Calculations on AlB2-type CrB2 with rVV10 (remark: in its own antiferromagnetic order) yield a magnetic moment of 0.0 μB per atom.

Calculations on MnIrSn (F-43m) with MS2 (remark: in its own antiferromagnetic order) yield a magnetic moment of 0.0 μB per atom.

Calculations on Ba4Ru3O10 (Cmce) with revPBE+D3 (remark: in its own antiferromagnetic order) yield a magnetic moment of 0.0 μB per atom.

With BLYP, we obtain for monoclinic CuF2 (remark: in its own antiferromagnetic order) a magnetic moment of 0.0 μB per atom.

With vdW-DF3-opt2, we obtain for Ni2SiO4 spinel (remark: in its own antiferromagnetic order) a magnetic moment of 0.0 μB per atom.

With BLYP, we obtain for trirutile CoTa2O6 (remark: in its own antiferromagnetic order) a magnetic moment of 0.0 μB per atom.

With optB88-vdW, we obtain for A15 V3Ge (Pm-3n) a magnetic moment of 0.0 μB per atom.

With DFT (PBE), we obtain for La4FeSb2S10 (Pbcm) a magnetic moment of 0.2 μB per atom.